First-principles data

amorphous InGaZnO4 of low density (4.75 g/cm³), O atom (bonded to 3 In at 2.06 to 2.12 Å), defect-free, quenched sample 3 by r²SCAN (remark: such values missed their lab check; a learned potential made the glass) -> ¹⁷O quadrupolar coupling constant C_Q 4.15 MHz, electric field gradient asymmetry parameter 0.47